Simulation summary

Zn₃Te₂Se [No. 71] was studied in SevenNet-l3i5 (machine-learned potential), where its polycrystalline shear modulus in the Voigt-Reuss-Hill approximation equals 22.52 GPa, its isotropic Young's modulus in the Voigt–Reuss–Hill (VRH) scheme equals 59.73 GPa, its isotropic Poisson ratio (VRH) equals 0.326, its speed of sound (longitudinal, polycrystalline) equals 3.661 km/s, its transverse sound velocity v_t of the polycrystalline aggregate equals 1.860 km/s and its Debye characteristic temperature from elastic data equals 219.7 K.
Within PET-OMat-S (machine-learned potential), TiNi₆Cd [No. 123] is found to have a polycrystalline shear modulus in the Voigt-Reuss-Hill approximation of 65.69 GPa, an isotropic Young's modulus in the Voigt–Reuss–Hill (VRH) scheme of 174.0 GPa, an elastic constant C11 of 214.7 GPa, an elastic constant C12 of 143.6 GPa, an elastic constant C13 of 139.4 GPa and an elastic constant C33 of 210.9 GPa.
Within Stillinger-Weber (force field), Cd₂ZnSe₂Te [No. 119] is found to have a polycrystalline shear modulus in the Voigt-Reuss-Hill approximation of 23.90 GPa, an isotropic Young's modulus in the Voigt–Reuss–Hill (VRH) scheme of 62.14 GPa, an elastic constant C11 of 85.57 GPa, an elastic constant C12 of 30.55 GPa, an elastic constant C13 of 39.06 GPa and an elastic constant C33 of 77.86 GPa.
BeAg₂SnTe₃Se [No. 1] was studied in MACE-MPA-0 (machine-learned potential), where its polycrystalline shear modulus in the Voigt-Reuss-Hill approximation equals 14.30 GPa, its isotropic Young's modulus in the Voigt–Reuss–Hill (VRH) scheme equals 38.46 GPa, its highest Gamma-point phonon wavenumber of the calculated cell equals 437.8 cm-1, its excess enthalpy over a mechanical mixture of I-4 BeAg₂SnSe₄ and I-4 BeAg₂SnTe₄ equals 6.760 meV/atom, its isotropic Poisson ratio (VRH) equals 0.345 and its speed of sound (longitudinal, polycrystalline) equals 3.256 km/s.
In₇P₂As₅ [No. 160] was studied in DFT-PBEsol, where its polycrystalline shear modulus in the Voigt-Reuss-Hill approximation equals 27.64 GPa, its isotropic Young's modulus in the Voigt–Reuss–Hill (VRH) scheme equals 71.61 GPa, its elastic constant C11 equals 101.0 GPa, its elastic constant C12 equals 40.25 GPa, its elastic constant C13 equals 33.59 GPa and its elastic constant C33 equals 107.9 GPa.
Within PET-OMat-S (machine-learned potential), Nb₄CSb₂P [No. 164] is found to have a polycrystalline shear modulus in the Voigt-Reuss-Hill approximation of 63.19 GPa, an isotropic Young's modulus in the Voigt–Reuss–Hill (VRH) scheme of 166.0 GPa, an elastic constant C11 of 200.1 GPa, an elastic constant C12 of 93.78 GPa, an elastic constant C13 of 134.1 GPa and an elastic constant C33 of 231.2 GPa.
Au₂AgCu [No. 71] was studied in SevenNet-0 (machine-learned potential), where its polycrystalline shear modulus in the Voigt-Reuss-Hill approximation equals 11.10 GPa, its isotropic Young's modulus in the Voigt–Reuss–Hill (VRH) scheme equals 32.32 GPa, its isotropic Poisson ratio (VRH) equals 0.455, its speed of sound (longitudinal, polycrystalline) equals 3.096 km/s, its transverse sound velocity v_t of the polycrystalline aggregate equals 0.886 km/s and its Debye characteristic temperature from elastic data equals 117.9 K.
Within MACE-MPA-0 (machine-learned potential), TiTaPdAl₃ [No. 38] is found to have a polycrystalline shear modulus in the Voigt-Reuss-Hill approximation of 60.60 GPa, an isotropic Young's modulus in the Voigt–Reuss–Hill (VRH) scheme of 161.2 GPa, an isotropic Poisson ratio (VRH) of 0.330, a speed of sound (longitudinal, polycrystalline) of 5.708 km/s, a transverse sound velocity v_t of the polycrystalline aggregate of 2.877 km/s and a Debye characteristic temperature from elastic data of 383.3 K.
LiAlS₂ [No. 122] was studied in PET-OMat-S (machine-learned potential), where its polycrystalline shear modulus in the Voigt-Reuss-Hill approximation equals 24.07 GPa, its isotropic Young's modulus in the Voigt–Reuss–Hill (VRH) scheme equals 61.42 GPa, its elastic constant C11 equals 67.96 GPa, its elastic constant C12 equals 28.88 GPa, its elastic constant C13 equals 38.34 GPa and its elastic constant C33 equals 64.97 GPa.
Within DFT-PBEsol, Na₂LiZr₃Rh₃Sn₃ [No. 44] is found to have a polycrystalline shear modulus in the Voigt-Reuss-Hill approximation of 63.86 GPa, an isotropic Young's modulus in the Voigt–Reuss–Hill (VRH) scheme of 163.8 GPa, a highest Gamma-point phonon wavenumber of the calculated cell of 393.0 cm-1, an excess enthalpy over a mechanical mixture of F-43m LiZrRhSn and F-43m NaZrRhSn of 4.129 meV/atom, an isotropic Poisson ratio (VRH) of 0.282 and a speed of sound (longitudinal, polycrystalline) of 5.147 km/s.
Hf₂CuIn [No. 123] was studied in PET-OMat-S (machine-learned potential), where its polycrystalline shear modulus in the Voigt-Reuss-Hill approximation equals 38.65 GPa, its isotropic Young's modulus in the Voigt–Reuss–Hill (VRH) scheme equals 103.6 GPa, its elastic constant C11 equals 140.8 GPa, its elastic constant C12 equals 93.74 GPa, its elastic constant C13 equals 89.59 GPa and its elastic constant C33 equals 149.8 GPa.
Within PET-OMat-S (machine-learned potential), Mg₅SSe₄ [No. 71] is found to have a polycrystalline shear modulus in the Voigt-Reuss-Hill approximation of 42.15 GPa, an isotropic Young's modulus in the Voigt–Reuss–Hill (VRH) scheme of 103.5 GPa, an isotropic Poisson ratio (VRH) of 0.228, a speed of sound (longitudinal, polycrystalline) of 5.575 km/s, a transverse sound velocity v_t of the polycrystalline aggregate of 3.311 km/s and a Debye characteristic temperature from elastic data of 400.3 K.